crystal & case & method & remark & result \\
\hline
gallium zinc oxide (amorphous, 2 Ga per 1 Zn) & Ga atom (neighbours O at 1.82, 1.83, 1.88 and 1.89 Å; nearest metal Zn at 2.85 Å; 3.8 Å from the defect) at interstitial H (charge +1; as a hydroxyl; nearest metals Ga at 2.3 Å, Zn at 2.6 Å, Zn at 2.6 Å, Ga at 3.0 Å and Zn at 3.3 Å) & LAK ΔSCF on r2SCAN geometries & not checked against measurements; a learned potential made the glass; without the cell's charged background, about 0.2 eV higher per unit of positive charge & core-level Ga 2p binding-energy shift (relative to its element's mean in the defect-free film) 0.31 eV \\
amorphous-phase Ga$_{2}$O$_{3}$ & Ga atom (with a share of the trapped electrons; neighbours O at 1.81, 1.85 and 2.02 Å; nearest metal Ga at 2.40 Å; 1.7 Å from the defect) at an O vacancy with one H 2.3 Å away (charge -1; as H on metal; the missing O was bonded to 3 Ga; the metals nearest to the vacant site are Ga at 1.0 Å, Ga at 1.7 Å, Ga at 3.0 Å, Ga at 3.5 Å and Ga at 3.6 Å) & r2SCAN ΔSCF & not checked against measurements; a learned potential made the glass; metals trap two of the electrons; includes a lasting rearrangement of the glass; without the cell's charged background, about 0.2 eV higher per unit of positive charge & core-level Ga 2p binding-energy shift (relative to its element's mean in the defect-free film) -0.64 eV \\
gallium zinc oxide (amorphous, 5 Ga per 1 Zn) & Ga atom (with a share of the trapped electrons; neighbours O at 1.92, 1.92, 1.93 and 2.33 Å; nearest metal Ga at 2.41 Å; 1.76 Å from the defect) at an O vacancy (charge 0; the missing O was bonded to 3 Ga and 1 Zn; nearest metals Ga at 1.4 Å, Ga at 1.8 Å, Zn at 2.6 Å, Ga at 2.8 Å and Ga at 3.5 Å) & LAK ΔSCF on r2SCAN geometries & not checked against measurements; a learned potential made the glass; includes a lasting rearrangement of the glass & core-level Ga 2p binding-energy shift (relative to its element's mean in the defect-free film) -0.71 eV \\
indium gallium oxide (amorphous, 2 In per 1 Ga) & Ga atom (neighbours O at 1.91, 1.91, 1.91 and 2.12 Å; H at 1.67 Å; nearest metal In at 3.13 Å; 1.67 Å from the defect) at an O vacancy holding two H (charge 0; as two H on metals; the missing O was bonded to 1 In and 2 Ga; nearest metals Ga at 1.9 Å, Ga at 2.0 Å, In at 2.5 Å, In at 3.1 Å and In at 3.3 Å) & LAK ΔSCF on r2SCAN geometries & not checked against measurements; a learned potential made the glass & core-level Ga 2p binding-energy shift (relative to its element's mean in the defect-free film) -0.07 eV \\
indium gallium oxide (amorphous, 1 In per 1 Ga) & metal atom (of those within 4 Å) whose 1s level changes most at interstitial H (charge +1) & r2SCAN ΔSCF & not checked against measurements; a learned potential made the glass; without the cell's charged background, about 0.2 eV higher per unit of positive charge; some sites include a lasting rearrangement of the glass & core-level Ga 2p binding-energy shift (relative to its element's mean in the defect-free film, mean over 13 sites where that is Ga) 0.30 eV; core-level Ga 2p binding-energy shift (relative to its element's mean in the defect-free film, lowest of 13 sites where that is Ga) -0.19 eV; core-level Ga 2p binding-energy shift (relative to its element's mean in the defect-free film, highest of 13 sites where that is Ga) 0.72 eV; core-level Ga 2p binding-energy shift (relative to its element's mean in the defect-free film, mean over the 8 sites where it's bonded to 4 O) 0.42 eV; core-level Ga 2p binding-energy shift (relative to its element's mean in the defect-free film, mean over the 5 sites where it's bonded to 5 O) 0.12 eV; core-level In 3d binding-energy shift (relative to its element's mean in the defect-free film, mean over 19 sites where that is In) 0.30 eV \\